Compound & Symmetry & Functional & Interband ε2 (3 eV) & Interband ε2 (5 eV) \\
\hline
La$_{3}$IrPt & C2/m & r2SCAN & 13 & 9.0 \\